Simulation summary

| formula | space group | system | functional | strain normal to the (0001) plane [%] |
|---|---|---|---|---|
| Pb5SnS5Te | #156 | -1% biaxial strain in the (0001) plane | r²SCAN+rVV10 | 1.084 |
| InGa6Sb5As2 | #160 | -1.5% biaxial strain in the (0001) plane | r²SCAN | 0.711 |
| Zr2GeC MAX phase | #194 | +2.25% biaxial strain in the (0001) plane | r²SCAN | -1.627 |
| W3S2Se2Te2 | #156 | -1% biaxial strain in the (0001) plane | r²SCAN+D3(BJ) | 0.350 |
| AgSnSb | P3m1 | -0.5% biaxial strain in the (0001) plane | r²SCAN | 0.925 |
| As4Te3 | #166 | +1.6% biaxial strain in the (0001) plane | r²SCAN | -2.824 |
| Na2IrF6 | #162 | -0.5% biaxial strain in the (0001) plane | HSE06 | 0.515 |
| In7GaP5Sb3 | #160 | -0.75% biaxial strain in the (0001) plane | r²SCAN | 0.408 |